{"compound": "hydroxylated (001) surface of monoclinic HfO₂ with 7.6 bridging OH groups per nm²", "system": "surface Hf atom (bonded to 6 O, and to N of the adsorbate; 0.9 Å below the adsorbate-free surface's top heavy atom) beside the adsorbed product of the step O-H* + Ta(NtBu)(NEt2)3 → O-Ta(NtBu)(NEt2)2* + HNEt2, surface concentration Γ = 0.95 nm⁻²", "method": "PBEsol ΔSCF on r²SCAN+rVV10 geometries", "remark": "its lab check passed, but had no case like this; the product may have lower forms; less sure for a transition metal in a compound", "Hf 4f7/2 core-level shift with respect to the substrate line [eV]": -0.07}